Computed values

Q: What does DFT (PBE) give for a freestanding sheet of AgBiCl₄ (uniaxial ε = +1% along the shortest lattice translation)?
A: The E_vac − E_CBM is 4.9 eV.

Task: estimate the PBE+SOC result for a freestanding sheet of WTe₂ (in-plane strain: -0.75%, biaxial).
Answer: E_vac − E_CBM 3.6 eV

Q: What does rev-vdW-DF2 give for a freestanding sheet of WMoTe₄?
A: The E_vac − E_CBM is 3.2 eV.

Task: estimate the HSE06@PBE result for a sheet of Sb2Se2Te (+1.5% biaxial strain in its plane) (remark: doubtful).
Answer: E_vac − E_CBM 4.4 eV

Q: What does HSE06 hybrid DFT give for a freestanding sheet of Ge₂SSe?
A: The E_vac − E_CBM is 3.1 eV.

Q: What does PBE+rVV10L give for a freestanding sheet of GeBiSbTe₄ (remark: doubtful)?
A: The E_vac − E_CBM is 4.3 eV.

Q: What does HSE06 hybrid DFT give for a freestanding sheet of SnCdSSe (in-plane strain: -1.6%, biaxial) (remark: doubtful)?
A: The E_vac − E_CBM is 3.4 eV.

Q: What does DFT (PBEsol) give for a sheet of WCrO6 (remark: doubtful)?
A: The E_vac − E_CBM is 8.0 eV.

Q: What does LAK give for a freestanding sheet of SrBi₂O₄?
A: The E_vac − E_CBM is 1.8 eV.

Task: estimate the WC result for a freestanding sheet of PbO.
Answer: E_vac − E_CBM 1.7 eV

Q: What does DFT (PBE) give for a freestanding sheet of WMo₃S₈ (uniaxially strained by +4.5% along a shortest lattice vector, transverse dimensions unchanged)?
A: The E_vac − E_CBM is 4.6 eV.

Q: What does r2SCAN+D3(BJ) give for a freestanding sheet of BN?
A: The E_vac − E_CBM is 0.8 eV.

Q: What does DFT (PBE) give for a freestanding sheet of SnBi₂Te₄?
A: The E_vac − E_CBM is 4.4 eV.

Task: estimate the DFT-LDA result for a freestanding sheet of HfPtSe₂Te₂ (in-plane strain: +0.75%, biaxial) (remark: doubtful).
Answer: E_vac − E_CBM 4.8 eV

Task: estimate the LAK result for a freestanding sheet of LiBiCl₄.
Answer: E_vac − E_CBM 4.6 eV

Task: estimate the MS2 result for a freestanding sheet of W₂S₃Se (in-plane strain: +1%, biaxial) (remark: doubtful).
Answer: E_vac − E_CBM 4.3 eV

Q: What does revPBE give for a freestanding sheet of HAlO₂ (uniaxial strain εyy = -1.2%, y in-plane and ⊥ shortest lattice vector)?
A: The E_vac − E_CBM is 1.0 eV.

Task: estimate the DFT-LDA result for a freestanding sheet of GeSe (in-plane strain: +1.5%, biaxial).
Answer: E_vac − E_CBM 4.6 eV

Task: estimate the r2SCAN meta-GGA result for a freestanding sheet of InS.
Answer: E_vac − E_CBM 4.3 eV

Task: estimate the DFT (PBE) result for a freestanding sheet of Hf₂TiS₆ (in-plane strain: -0.75%, biaxial).
Answer: E_vac − E_CBM 5.8 eV

Task: estimate the PBE0@PBE result for a freestanding sheet of InTe (in-plane strain: +1%, biaxial).
Answer: E_vac − E_CBM 3.7 eV

Task: estimate the DFT (PBE) result for a sheet of Hf3S4Se2 (-0.75% biaxial strain in its plane).
Answer: E_vac − E_CBM 5.1 eV

Q: What does HSEsol give for a freestanding sheet of GeO?
A: The E_vac − E_CBM is 3.1 eV.

Q: What does HSE06 hybrid DFT give for a freestanding sheet of InGaS₂ (remark: doubtful)?
A: The E_vac − E_CBM is 4.0 eV.

Task: estimate the r2SCAN meta-GGA result for a freestanding sheet of ZrSSe (remark: doubtful).
Answer: E_vac − E_CBM 5.1 eV

Q: What does r2SCAN meta-GGA give for a freestanding sheet of Hf₃ZrSe₈ (in-plane strain: +1.5%, biaxial)?
A: The E_vac − E_CBM is 5.0 eV.

Q: What does HSE06@PBE give for a freestanding sheet of HfSn₂S₅Se (remark: doubtful)?
A: The E_vac − E_CBM is 5.3 eV.

Task: estimate the LDA+SOC result for a freestanding sheet of WMoSe₄.
Answer: E_vac − E_CBM 4.1 eV

Task: estimate the DFT (PBEsol) result for a freestanding sheet of Mo₂SeS₃ (remark: doubtful).
Answer: E_vac − E_CBM 3.8 eV

Q: What does HSE06@PBE give for a freestanding sheet of In₄Se₃S (in-plane strain: +4%, biaxial) (remark: doubtful)?
A: The E_vac − E_CBM is 4.8 eV.

Task: estimate the DFT-LDA result for a freestanding sheet of WTeSe (in-plane strain: +0.75%, biaxial).
Answer: E_vac − E_CBM 3.7 eV

Q: What does HSE06 hybrid DFT give for a sheet of Sc2As2SeS3Te2 (remark: doubtful)?
A: The E_vac − E_CBM is 4.9 eV.